First-principles data

compound; case; functional; remark; result
m-hafnium oxide; Si_{Hf}-Fᵢ associate, charge -1, C1 symmetry, local vibrational mode: the 2nd highest of 4, mainly a stretch of O-Si; PBEsol at r²SCAN's lattice; its lab check passed, but had no case like this; harmonic wavenumber 1014 cm-1
isolated Ir adatom at an Mn-alloyed B-type step edge on Ir(111) (Mn in alternate edge sites); -; transition-state theory on PBEsol; "the same calculation in r2SCAN+rVV10 missed its lab check on barriers; the adatom is metastable, as it's lower once it enters or rearranges the surface; the added element's arrangement is assumed"; "rate per path of descending the step by a hop (25 °C) 1.2 s⁻¹; rate per path of descending the step by a hop (100 °C) 350 s⁻¹; rate per path of descending the step by a hop (250 °C) 220000 s⁻¹; rate per path of descending the step by a hop (400 °C) 7.8e+06 s⁻¹"
the reaction MoOBr4* → MoOBr3* + Br* on Si-terminated tetragonal MoSi2(112); -; RPBE//rev-vdW-DF2; "this method puts whole depositions too far uphill; the surface itself rearranges"; reaction energy (each species adsorbed separately) -1.36 eV
non-crystalline InGaZnO₄; "In atom (bonded to 6 O and 1 H; to 6 O without the defect; 2.25 Å from the defect) at an O vacancy holding one H (charge +1; as H on metal; the missing O was bonded to 1 In, 1 Ga and 2 Zn; nearest metals Ga at 2.0 Å, Zn at 2.2 Å, Zn at 2.4 Å, In at 3.0 Å and Ga at 3.1 Å)"; LAK on r²SCAN geometries; "such values missed their lab check, which had only other elements; a learned potential made the glass"; quadrupole coupling C_Q of ¹¹⁵In 146 MHz
transition state in the aqueous oxidation of the Ge-H bond of GeH(GeH3)2-H (a cluster model of germanium) by H2O2; "6 further explicit waters, etchant at 1 mol/L, one-step oxidation; at this point: Ge-O forms, H-O forms, Ge-H breaks, O-O breaks and H transfer"; B3LYP-D4/C-PCM; -; "Ge-H distance (bond to the leaving group) 1.666 Å; magnitude of the imaginary frequency 862 cm-1; Ge-O distance (forming bond) 2.943 Å; angle between the forming bond and the bond to the leaving group 9 degrees"
gaseous BCl2(OMe); name: dichloro(methoxy)borane; binary-encounter-Bethe (BEB) theory on Hartree-Fock orbitals with an ωB97M-V threshold; not checked against measurements; "peak total electron-impact ionization cross section 11.4 Å²; electron energy at the peak of the ionization cross section 78 eV"
reaction Ir(EtCp)(cod)(g) + SiCl4(g) + 9/2 H2(g) → IrSi(s) + cyclo[C(CHCH3)CHCHCHCH](g) + 2 C2H4(g) + C2H2(g) + 2 CH4(g) + 4 HCl(g); cod: 1,5-cyclooctadiene; ωB97M-V with measured sublimation enthalpies and rev-vdW-DF2's formation energy of the solid; this method missed its lab check; reaction enthalpy at 298 K 3.98 eV
a-SiBCN (8 at.% H, Si₂₈B₂₄N₅₄C₈H₁₀ supercell); one N2 molecule, at one cell's bottleneck, in a ring of 8 Si, 3 B and 11 N atoms, centred 1.91 Å from the nearest atom of the undisturbed glass, closest contact N to H 2.21 Å, at the transition state; r²SCAN+rVV10; "the glass is a bond-switching model; for the intact gas, which may also react with the glass"; "Bader charge of the molecule -0.06 e; bond length in the molecule 1.113 Å; largest displacement of an atom of the glass 0.50 Å; strain energy of the glass 0.35 eV"